Simulation summary

In₃Sn₅ [Pmmm] was studied in r2SCAN, where its volume equals 27.0 Å³ per atom.
Within SevenNet-l3i5 (machine-learned potential), VFeCoGa [F4̄3m] (under uniaxial strain of +0.8% in the [001] direction) is found to have a volume of 11.9 Å³ per atom.
Ca₅Cd [C2/m] was studied in HSEsol (remark: doubtful: it relaxed to a cell whose proportions differ from the given one's by over 8%), where its volume equals 37.8 Å³ per atom.
Within MACE-MPA-0 (machine-learned potential), MoSn3S6Se2 [C2/m] (at 3 GPa) is found to have a volume of 22.5 Å³ per atom.